Simulation summary

distorted cubic TaN(100) without adsorbates, surface Ta atom (bonded to 5 N, and to F of the adsorbate; 0.5 Å below the adsorbate-free surface's top heavy atom; one of 2 alike) beside reacted XeF2 (split into Xe (on Ta) and 2 × F (on Ta)), adsorption density 0.65 nm⁻² by r2SCAN on r2SCAN+rVV10 geometries (remark: the thin slab distorts; the surface is metastable, as it has a lower form; other products may be lower) -> Bader charge of Ta (ground state) 2.17 e, Bader charge of Ta (with the core hole, counting its charge) 1.68 e, range of the initial-state Ta 4f7/2 shifts over the like atoms (highest less lowest) 0.13 eV